First-principles data

BiCdSrF (space group P4/nmm, No. 129) by PET-OMat-S (machine-learned potential) -> lowest optical phonon frequency at Γ (imaginary shown as negative) 42.77 1/cm